First-principles data

compound; space group; theory; result; observed
Ruddlesden-Popper Sr3Fe2O6; I4/mmm; r2SCAN+U; "r2SCAN+U full-QHA orientation-averaged linear expansion coefficient α_L(300 K) 12.6 ×10⁻⁶ K⁻¹; fraction of the positive contribution to thermal expansion canceled by modes with negative Grüneisen parameters at 300 K (r2SCAN+U) 0.00 %; r2SCAN+U minimum linear CTE over all directions at 300 K 11.0 ×10⁻⁶ K⁻¹; maximum eigenvalue of the thermal expansion tensor at 300 K calculated with r²SCAN+U 13.6 ×10⁻⁶ K⁻¹"; linear thermal expansion coefficient 20 10⁻⁶/K (Ruddlesden-Popper, 298 to 1173 K, oxygen-excess)
cubic Li₃VO₄; P4̄3m, #215; r2SCAN+U; "r2SCAN+U full-QHA orientation-averaged linear expansion coefficient α_L(300 K) 15.0 ×10⁻⁶ K⁻¹; fraction of the positive contribution to thermal expansion canceled by modes with negative Grüneisen parameters at 300 K (r2SCAN+U) 2 %"; -